At the PW91 level, rock-salt BaS [Fm-3m] (-1% biaxial strain in the (001) plane) (remark: doubtful) shows a m_e* of 0.45 m₀.
According to DFT (PBEsol), ZnSiN2 (zinc silicon nitride) [#166] (biaxially strained by -1.6% in the (0001) plane) has a m_e* of 0.44 m₀.
According to DFT (PBEsol), Al3Sb2As [#119] has a m_e* of 0.13 m₀.
At the DFT-LDA level, LaScO3 [P-6m2] shows a m_e* of 0.51 m₀.
At the r2SCAN meta-GGA level, NaZnF3 (sodium zinc fluoride) [#221] shows a m_e* of 0.48 m₀.
According to DFT (PBEsol), ordered Sc0.75Al0.25N [#139] (remark: doubtful: the gap is so narrow that the bands may be inverted) has a m_e* of 0.20 m₀.
According to PW91, rock salt strontium sulphide [#225] has a m_e* of 0.41 m₀.
According to DFT (PBEsol), CdTe (cadmium telluride) (under biaxial strain of +3.6% in the (001) plane, other dimensions fixed) has a m_e* of 0.04 m₀. Experiment gives unstrained CdTe (zincblende, F-43m) an electron mass of 0.1 m_e (300 K).
At the DFT (PBE) level, CuCl [F-43m] (on the lattice of CuBr) (remark: doubtful: the gap is so narrow that the bands may be inverted) shows a m_e* of 0.18 m₀. Experiment gives unstrained CuCl (F-43m) an electron mass of 0.43 m_e.
According to DFT (PBE), CaZn2As2 [#164] (under 4 GPa pressure) (remark: doubtful) has a m_e* of 0.29 m₀.
At the DFT-LDA level, rhombohedral BaTiO3 [R3m] (-1.5% uniaxial strain along [0001]) shows a m_e* of 0.74 m₀. In the lab, BaTiO3 (P4mm) shows an electron mass of 6.5 m_e (n-type).
According to DFT-LDA, Ca4S3O [#221] has a m_e* of 0.39 m₀.
At the revPBE level, O3-NaRhO2 [R-3m] shows a m_e* of 0.91 m₀.
According to r²SCAN+rVV10, LiYS2 [#166] (in the unit cell of LiYSe2) has a m_e* of 0.57 m₀.
According to TPSS, cubic boron phosphide has a m_e* of 0.31 m₀. Measurements on it find an electron mass of 0.67 m_e (zincblende, 300 K).
At the DFT-LDA level, delafossite copper gallium oxide [#166] (under uniaxial strain of +1.2% in the [0001] direction) shows a m_e* of 0.45 m₀.